Computed values

With rigid-ion Morse (force field), we obtain for Zr6TiGeO16 [C2, #5] (-1.2% isotropic strain within the (001) plane) an E_strain of 4.919 meV per atom and a half-trace of the in-plane stress tensor (compression negative) of -5.395 GPa.

With rigid-ion Morse (force field), we obtain for BST50 (BaSrTi2O6) [Fm-3m, #225] (-1.5% isotropic strain within the (001) plane) an E_strain of 4.229 meV per atom and a half-trace of the in-plane stress tensor (compression negative) of -3.710 GPa.

With LDA, we obtain for a nanosheet of CdPb3O4 (biaxially strained in plane by +0.8%) an E_strain of 0.697 meV per atom and a mean in-plane 2D stress (positive = tensile) of 0.840 N/m.

Calculations on a nanosheet of vanadium disulfide (VS2) (biaxially strained in plane by +1.6%) with PBEsol yield an E_strain of 4.755 meV per atom and a mean in-plane 2D stress (positive = tensile) of 1.714 N/m.

Calculations on Na2KS3 [Amm2, #38] (under uniaxial strain of +2.25% in the [100] direction, other dimensions fixed) with PET-OMAD-S (machine-learned potential) yield an E_strain of 1.399 meV per atom and a uniaxial stress (tension positive) of 0.777 GPa.

With SevenNet-0 (machine-learned potential), we obtain for a nanosheet of antimony selenide (Sb2Se3) (biaxially strained in plane by +1%) an E_strain of 0.645 meV per atom and a mean in-plane 2D stress (positive = tensile) of 0.221 N/m.

With Stillinger-Weber (force field), we obtain for Zn3S2Te [I-4m2, #119] (ε_biax = -4.5% in the (001) plane, all other strains zero) an E_strain of 77.66 meV per atom and a half-trace of the in-plane stress tensor (compression negative) of -13.46 GPa.

Calculations on Zn6S5Se [P-4m2, #115] (+4.5% uniaxial strain parallel to [110]) with Stillinger-Weber (force field) yield an E_strain of 7.618 meV per atom and a uniaxial stress (tension positive) of 2.747 GPa.